Within r²SCAN+D3(BJ), SiSe2 [#164] (-2% uniaxial strain along [11-20]) is found to have an energy relative to the unstrained structure of 4.680 meV per atom and a uniaxial stress (tension positive) of -3.541 GPa.
RbReO4 [#88] (+2% biaxial strain in the (100) plane) was studied in PBEsol, where its energy relative to the unstrained structure equals 1.244 meV per atom and its mean in-plane stress (negative in compression) equals 0.527 GPa.
CrB-type NbB (+1.5% biaxial strain in the (001) plane) was studied in PET-MAD-S 1.6 (machine-learned potential), where its energy relative to the unstrained structure equals 8.717 meV per atom and its mean in-plane stress (negative in compression) equals 8.025 GPa.
IrCo3 [#44] (+0.8% biaxial strain in the (001) plane) was studied in MACE-MPA-0 (machine-learned potential), where its energy relative to the unstrained structure equals 2.113 meV per atom and its mean in-plane stress (negative in compression) equals 3.472 GPa.
cubic perovskite BaTiO3 (-2.4% biaxial strain in the (001) plane) was studied in PBEsol, where its energy relative to the unstrained structure equals 17.48 meV per atom and its mean in-plane stress (negative in compression) equals -9.590 GPa.
Within PBEsol, Ta3Nb2VAs3P3 [C2] (+1.5% uniaxial strain along [001]) is found to have an energy relative to the unstrained structure of 3.486 meV per atom and a uniaxial stress (tension positive) of 4.688 GPa.
Within PET-OMat-S (machine-learned potential), MnRu3 [#59] (-2.4% biaxial strain in the (001) plane) is found to have an energy relative to the unstrained structure of 28.21 meV per atom and a mean in-plane stress (negative in compression) of -14.92 GPa.
Within LDA, α-quartz SiO2 [P3221] (+2.4% shear strain between [11-20] and [0001]) is found to have an energy relative to the unstrained structure of 1.153 meV per atom and a shear component of the stress tensor of 1.233 GPa.
Ag2PdO2 [#71] (+1% biaxial strain in the (010) plane) was studied in r²SCAN+rVV10, where its energy relative to the unstrained structure equals 1.249 meV per atom and its mean in-plane stress (negative in compression) equals 1.605 GPa.
Within r2SCAN, ordered InP0.2As0.8 [#44] (+0.75% biaxial strain in the (100) plane) is found to have an energy relative to the unstrained structure of 1.126 meV per atom and a mean in-plane stress (negative in compression) of 0.880 GPa.
Within rev-vdW-DF2, SnBiSe3 [R-3] (+1.6% biaxial strain in the (0001) plane, other dimensions held) is found to have an energy relative to the unstrained structure of 3.889 meV per atom and a mean in-plane stress (negative in compression) of 1.328 GPa.
Tl2PbBr4 [#12] (-3.6% uniaxial strain along [100]) was studied in HSE06, where its energy relative to the unstrained structure equals 0.843 meV per atom.
Within rev-vdW-DF2, Hf2WS2Se4 [#156] (+1.2% uniaxial strain along [1-100]) is found to have an energy relative to the unstrained structure of 1.058 meV per atom and a uniaxial stress (tension positive) of 1.387 GPa.
CsK2RhO2 [#139] (+1% biaxial strain in the (001) plane) was studied in PET-OMat-S+D3(BJ) (machine-learned potential), where its energy relative to the unstrained structure equals 0.781 meV per atom and its mean in-plane stress (negative in compression) equals 0.525 GPa.
Within PET-MAD-S 1.6 (machine-learned potential), Si2GeC3 [#8] (-1.6% biaxial strain in the (100) plane) is found to have an energy relative to the unstrained structure of 9.610 meV per atom and a mean in-plane stress (negative in compression) of -9.214 GPa.
Within r2SCAN, NiAgCu5 [#160] (+2% biaxial strain in the (0001) plane, other dimensions held) (remark: doubtful) is found to have an energy relative to the unstrained structure of 10.57 meV per atom.
Within r2SCAN, Ca2AuCu4As3 [#115] (+2.4% biaxial strain in the (001) plane, other dimensions held) (remark: doubtful) is found to have an energy relative to the unstrained structure of 10.03 meV per atom.
Al6N2P3As [#156] (+2% biaxial strain in the (0001) plane, other dimensions held) was studied in PBEsol, where its energy relative to the unstrained structure equals 8.902 meV per atom and its mean in-plane stress (negative in compression) equals 4.100 GPa.
Within SevenNet-l3i5 (machine-learned potential), Ti4Ru5Al [#123] (-1.2% uniaxial strain along [100]) is found to have an energy relative to the unstrained structure of 1.591 meV per atom and a uniaxial stress (tension positive) of -2.937 GPa.
Within PBEsol, Ba2SrIn2As4 [#12] (+1.6% biaxial strain in the (001) plane) is found to have an energy relative to the unstrained structure of 3.283 meV per atom and a mean in-plane stress (negative in compression) of 1.134 GPa.
Mn3Sn2 [#62] (-2.25% biaxial strain in the (001) plane) was studied in HSE12 (remark: doubtful), where its energy relative to the unstrained structure equals 9.039 meV per atom and its mean in-plane stress (negative in compression) equals -3.097 GPa.
CaAuGa6 [#123] (-3% biaxial strain in the (001) plane) was studied in MACE-MPA-0 (machine-learned potential), where its energy relative to the unstrained structure equals 5.132 meV per atom and its mean in-plane stress (negative in compression) equals -1.277 GPa.
Within PET-OMat-S (machine-learned potential), MnCuCo4Sn2 [#123] (+0.75% biaxial strain in the (001) plane) is found to have an energy relative to the unstrained structure of 0.325 meV per atom and a mean in-plane stress (negative in compression) of 0.551 GPa.
In4Ga2AlAs7 [#5] (-1.6% biaxial strain in the (001) plane) was studied in PBEsol, where its energy relative to the unstrained structure equals 4.774 meV per atom and its mean in-plane stress (negative in compression) equals -1.781 GPa.
alpha-Fe2O3 [#167] (+1.12% shear strain between [11-20] and [0001]) was studied in PBEsol (remark: doubtful), where its energy relative to the unstrained structure equals 0.301 meV per atom and its shear component of the stress tensor equals 1.350 GPa.
WAu4 [I4/m] (+2% uniaxial strain along [100]) was studied in PBEsol, where its energy relative to the unstrained structure equals 1.493 meV per atom and its uniaxial stress (tension positive) equals 1.551 GPa.
W4Ru2CoCu [#38] (+2% uniaxial strain along [001]) was studied in PBEsol (remark: doubtful), where its energy relative to the unstrained structure equals 4.804 meV per atom.
ordered In0.5Ga0.5BAs2 [#1] (+1.5% biaxial strain in the (001) plane, other dimensions held) was studied in r2SCAN, where its energy relative to the unstrained structure equals 5.519 meV per atom and its mean in-plane stress (negative in compression) equals 3.023 GPa.
Within r2SCAN, Zr2AgNi3In2 [#115] (-3% uniaxial strain along [001]) (remark: doubtful) is found to have an energy relative to the unstrained structure of 2.722 meV per atom.
Within PBEsol, SnPb4Se5 [R-3m] (-2.4% uniaxial strain along [1-100]) is found to have an energy relative to the unstrained structure of 2.560 meV per atom and a uniaxial stress (tension positive) of -1.200 GPa.
Within PET-MAD-S 1.6 (machine-learned potential), CdZnSSe [R3m] (+2.25% shear strain between [1-100] and [0001]) is found to have an energy relative to the unstrained structure of 0.676 meV per atom and a shear component of the stress tensor of 0.402 GPa.
Within PET-OMat-S (machine-learned potential), Cs2KTiF6 [#225] (-1.5% biaxial strain in the (111) plane) is found to have an energy relative to the unstrained structure of 1.286 meV per atom and a mean in-plane stress (negative in compression) of -0.722 GPa.